Computed values

* 4H-silicon carbide, pair made of vanadium on the Si site and S on the C site, 4H polytype, charge +3, C3v symmetry, atom: the defect's S, with 3 Si and 1 V as neighbours: PBEsol at r2SCAN's lattice ωE (stiffest axis, all other atoms clamped) 387 cm^-1
* hafnon (hafnium silicate), pair made of Y on the Hf site and P on the Si site, charge 0, C2v symmetry, atom: the defect's P, with 4 O as neighbours: r2SCAN ωE (stiffest axis, all other atoms clamped) 803 cm^-1, single-atom vibrational frequency along the axis of intermediate stiffness with all other atoms frozen 737 cm^-1, Einstein wavenumber along the softest principal axis (all other atoms fixed) 694 cm^-1
* zinc-blende aluminum arsenide [F-43m, no. 216], pair made of the H interstitial and Be on the Al site, charge 0, C3v symmetry, atom: the defect's H, with 1 As and 1 Be as neighbours: r2SCAN ωE (stiffest axis, all other atoms clamped) 2101 cm^-1, single-atom vibrational frequency along the axis of intermediate stiffness with all other atoms frozen 383 cm^-1, Einstein wavenumber along the softest principal axis (all other atoms fixed) 378 cm^-1
* cubic gallium arsenide, pair made of O on the As site and Be on the Ga site, charge 0, C3v symmetry, atom: the defect's Be, with 3 As as neighbours: r2SCAN ωE (stiffest axis, all other atoms clamped) 542 cm^-1, single-atom vibrational frequency along the axis of intermediate stiffness with all other atoms frozen 542 cm^-1, Einstein wavenumber along the softest principal axis (all other atoms fixed) 294 cm^-1